DFT results

The reaction O-Sn(NMe2)3* + H → O-Sn(NMe2)2* + HNMe2 (ligand's removal by a hydrogen atom; following O-H* + Sn(NMe2)4 → O-Sn(NMe2)3* + HNMe2; the grafted Sn is bonded to one O of the surface) on α-cristobalite SiO2(101) with 4.9 single silanols per nm² (1.63 nm² cell) was studied in rev-vdW-DF2//r2SCAN+rVV10 (remark: not checked against measurements; a barrierless path may exist; a lower path may exist), where its apparent activation energy (TS relative to the separated reactants) equals -0.26 eV and its barrier for the back reaction of the adsorbed products equals 2.63 eV.
An O atom (bonded to 3 In; 3.65 Å from the defect) at an O vacancy (charge +2; the missing O was bonded to 3 In; nearest metals In at 2.4 Å, In at 2.6 Å, In at 2.9 Å, Zn at 3.1 Å and In at 4.0 Å) in amorphous InGaZnO4 of low density (4.75 g/cm³) was studied in DFT-r2SCAN (remark: such values missed their lab check; a learned potential made the glass; the sign means little, as η is near 1), where its ¹⁷O NMR quadrupolar coupling parameter C_Q equals 4.14 MHz and its EFG asymmetry parameter η equals 0.99.